formula; space group; system; method; remark; minimum site-exchange energy of two unlike atoms [eV]
Sc2In2S; R-3m; -; r2SCAN; another defect is cheaper; 1.96
Fe2Au3B; P21/m; elements: metals; r2SCAN; -; 0.83
niobium iron antimonide half-Heusler; -; elements: metals; r2SCAN; -; 3.67
TaFeGe; Pnma; elements: metals; r2SCAN; -; 1.54